Simulation summary

Formula & Case & Theory & Remark & Bond length C-H [Å] & Bond length C-C [Å] & Height above the adsorbate-free surface's top heavy atom [Å] \\
\hline
amorphous SiO2 with 4.1 OH per nm² & C atom (in a molecule with no bond to the surface; bonded to 3 H and C) of intact adsorbed EtCOOH, coverage 0.69 per nm² & r2SCAN+rVV10 & one small patch, and a learned potential made the glass; the surface is metastable, as it has a lower form & 1.09 & 1.52 & -1.0 \\